DFT results

(0001) face of beta-Si3N4 carrying 6.0 NH2 sites and 6.0 NH sites per nm², band of the rock of NH2 bonded to Si (5 modes per cell) at the reacting site before the step Mo(CO)6 → Mo(CO)5* + CO, 1.5 nm² per periodic cell by rev-vdW-DF2 (remark: such values missed their lab check in r2SCAN+rVV10) → harmonic freq. (intensity-weighted avg.) 867 cm⁻¹
α-cristobalite SiO2(101) with 4.9 single silanols per nm², band of the rock of CH3 bonded to Si (the highest in wavenumber of 3 such; 3 modes per cell) at the reacting site after the step Hf-O-H* + SiMe3(NMe2) → Hf-O-SiMe3* + HNMe2 (earlier: HfCl4 binds at O-H and loses Cl as HCl, then H2O replaces the grafted group's Cl with OH, releasing HCl (three times)), 1.6 nm² cell by r2SCAN+rVV10 (remark: such values missed their lab check in r2SCAN+rVV10; the product may have lower forms) → harmonic freq. (intensity-weighted avg.) 861 cm⁻¹, harmonic wavenumber with deuterium substituted for hydrogen 741 cm⁻¹
C (Fd-3m), Mg on C's site next to interstitial H, charge 0, Cs symmetry, local vibrational mode: the 2nd highest of 2, a bend or wag of H across its bond to C by RPBE at r2SCAN's lattice (remark: may depend on the cell's size and k-points) → ν_harm 1613 cm⁻¹
hydroxylated monoclinic ZrO2(-111), with 4.5 bridging OH per nm², band of the Hf-O stretch of O bonded to Hf and three Zr (mixed with the Zr-O stretch of O bonded to Hf and three Zr; Zr-O stretch of O bonded to Hf and Zr; one mode per cell) at the reacting site before the step O-H* + O-HfCl3* → (O)2HfCl2* + HCl (earlier: HfCl4 binds at O-H and loses Cl as HCl), 1.3 nm² cell by PBEsol (remark: such values missed their lab check in r2SCAN+rVV10; less sure, as it couples to atoms that were held) → ν̃_harm 521 cm⁻¹
alpha-gallium nitride, Li-Mn pair (Li_{Ga}–Mn_{Ga}), charge -2, Cs symmetry, local vibrational mode: the 8th highest of 8, in a phonon gap by r2SCAN (remark: its lab check passed, but had no case like this) → ν_harm 399 cm⁻¹, harmonic mode frequency ω (defect Li as ⁶Li instead of ⁷Li) 405 cm⁻¹, harmonic wavenumber after ¹⁴N → ¹⁵N isotope substitution at an N site 2.13 Å from the defect Li atom 394 cm⁻¹
cubic indium oxide, Ga-N pair (Ga_{In}–N_{O}), charge +2, C1 symmetry, local vibrational mode: the highest of 2, mainly a stretch of O-N by PBEsol at r2SCAN's lattice (remark: its lab check passed, but had no case like this) → ν_harm 1084 cm⁻¹
4H-silicon carbide (P63mc, hexagonal), N-O pair (N_{C}–O_{C}), 4H polytype, charge -1, C1 symmetry, local vibrational mode: the 2nd highest of 2, in a phonon gap by RPBE at r2SCAN's lattice (remark: its lab check passed, but had no case like this) → ν_harm 647 cm⁻¹
otherwise hydrogen-terminated Si(110) surface, band of the Ge-H stretch of GeH bonded to Ge and two Si (one mode per cell) at the reacting site after the step GeH4(g) → GeH3* + H* (at two bonded surface atoms (bare Ge and bare Ge)), 1.3 nm² per periodic cell by PBEsol (remark: the product may have lower forms) → ν̃_harm 1997 cm⁻¹
bare Rh(111), band of the symmetric Rh-Al stretch of Al bonded to two C and three Rh (mixed with the motion of the slab's own bonds; one mode per cell) at the reacting site after the step AlMe3 → AlMe2* + Me*, 1.0 nm² cell by rev-vdW-DF2 (remark: such values missed their lab check in r2SCAN+rVV10; the product may have lower forms) → ν̃_harm 304 cm⁻¹
bare Ir(111) surface, band of the umbrella of CH3 bonded to C (one mode per cell) at the reacting site before the step Et* + H* → C2H6 (earlier: C2H6 dissociates at a bond to H), 1.0 nm² per periodic cell by PBEsol (remark: such values missed their lab check in r2SCAN+rVV10) → ν̃_harm 1306 cm⁻¹
Ru(0001) + 1/4 ML O (hcp hollows, 2×2), band of the skeletal bend at N bonded to two C and two Ru (the higher in wavenumber of 2 such; one mode per cell) at the reacting site after the step SiMe3(NMe2) → SiMe3* + NMe2*, 1.0 nm² per periodic cell by rev-vdW-DF2 (remark: such values missed their lab check in r2SCAN+rVV10; the product may have lower forms) → ν̃_harm 530 cm⁻¹
cubic cadmium telluride, As-P pair (As_{Te}–P_{Te}), charge +1, Cs symmetry, local vibrational mode: the highest of 4, mainly a stretch of As-P by PBEsol at r2SCAN's lattice → harmonic vibrational frequency (64-site supercell, single k-point) 358 cm⁻¹
wurtzite AlN (P63mc), S on N's site next to interstitial N, charge 0, Cs symmetry, local vibrational mode: the highest of 2, shared by the defect's S and N by RPBE at r2SCAN's lattice (remark: may lie within the host's longitudinal optical band) → harmonic vibrational frequency (72-site supercell, single k-point) 904 cm⁻¹
α-alumina, Hf-O pair (Hf_{Al}–O_{i}), charge +2, C1 symmetry, local vibrational mode: the only one, mainly a stretch of O-O by r2SCAN (remark: its lab check passed, but had no case like this) → ν_harm 1041 cm⁻¹, harmonic wavenumber after ¹⁶O → ¹⁸O isotopic substitution of the defect's oxygen 1013 cm⁻¹, harmonic LVM frequency (¹⁸O instead of ¹⁶O on one atom 1.38 Å away from the defect oxygen) 1014 cm⁻¹
bare Mo(110) surface, band of the C-H stretch of CH2 bonded to two Mo and O (the lower in wavenumber of 2 such; one mode per cell) at the reacting site after the step OMe* → H2C=O* + H* (earlier: OMe is adsorbed alone), 1.1 nm² per periodic cell by rev-vdW-DF2 (remark: such values missed their lab check in r2SCAN+rVV10; the product may have lower forms) → ν̃_harm 2417 cm⁻¹
diamond-cubic Ge (Fd-3m), In on Ge's site next to interstitial Li, at the measured lattice, charge 0, C3v symmetry, local vibrational mode: the highest of 2, mainly a stretch of In-Li by PBEsol → harmonic vibrational frequency (64-site supercell, single k-point) 379 cm⁻¹